Calculated properties

Q: What does r2SCAN+rVV10 with HSE06 band edges give for the MgO(100)/Bi2Te3(0001) heterojunction?
A: The valence band lineup (MgO measured from Bi2Te3) is -1.34 eV and the conduction band lineup (MgO measured from Bi2Te3) is 5.10 eV.

Task: estimate the r2SCAN+rVV10 with HSE06 band edges result for F-43m InSb(110) on C2/c SrAl4O7(001).
Answer: valence band lineup (InSb measured from SrAl4O7) 2.99 eV and conduction band lineup (InSb measured from SrAl4O7) -2.51 eV

Q: What does r2SCAN+rVV10 with HSE06 band edges give for the SnSe2(0001)/SiSe2(100) heterojunction?
A: The valence band lineup (SnSe2 measured from SiSe2) is -0.0980 eV and the conduction band lineup (SnSe2 measured from SiSe2) is -1.49 eV.

Task: estimate the r2SCAN+rVV10 with HSE06 band edges result for the SrNb6O16(010)/As2Te3(001) heterojunction.
Answer: valence band lineup (SrNb6O16 measured from As2Te3) -2.90 eV and conduction band lineup (SrNb6O16 measured from As2Te3) -0.422 eV

Task: estimate the r2SCAN+rVV10 with HSE06 band edges result for the Ga7Te10(01-12)/BaMgF4(010) heterojunction.
Answer: valence band lineup (Ga7Te10 measured from BaMgF4) 5.60 eV and conduction band lineup (Ga7Te10 measured from BaMgF4) -2.37 eV

Q: What does r2SCAN+rVV10 with HSE06 band edges give for the ZnTe(110)/ScAl3C3(0001) heterojunction?
A: The valence band lineup (ZnTe measured from ScAl3C3) is 0.0320 eV and the conduction band lineup (ZnTe measured from ScAl3C3) is 1.34 eV.

Q: What does r2SCAN+rVV10 with HSE06 band edges give for the YPtSb(110)/InP(110) heterojunction?
A: The valence band lineup (YPtSb measured from InP) is 1.19 eV and the conduction band lineup (YPtSb measured from InP) is 0.447 eV.

Q: What does r2SCAN+rVV10 with HSE06 band edges give for the WS2(0001)/InP(111)B heterojunction?
A: The valence band lineup (WS2 measured from InP) is -0.651 eV and the conduction band lineup (WS2 measured from InP) is -0.529 eV.